Calculated properties

1. C6H3I3 (space group P2_12_12_1), at 3 GPa: r2SCAN+D3(BJ) hole mass (harmonic mean over directions) 1.143 m_e
2. TaNa2CsTeSe3 (space group Cm): SevenNet-0+D3(BJ) (machine-learned potential) (remark: doubtful: it relaxed to a cell whose proportions differ from the given one's by over 8%) volume 31.1 Å³/atom
3. GaAu2CoSc4 (space group R-3m): DFT-PBEsol formation energy -0.64 eV/atom
4. SnCuAgY (space group F-43m): MACE-MPA-0 (machine-learned potential) volume 20.3 Å³/atom
5. ZnHgBe2S4 (space group Cm): hybrid DFT (HSE06) calculated band gap 2.85 eV
6. Cr2InTaO6 (space group R3): HISS (remark: doubtful: this method may have relaxed the cell to another structure than the given one) volume 11.6 Å³/atom
7. diphosphorus trisulfide (space group Pnma): PBE0 calculated smallest direct gap 2.242 eV
8. KSe3 (space group C2): mBEEF formation energy -0.58 eV/atom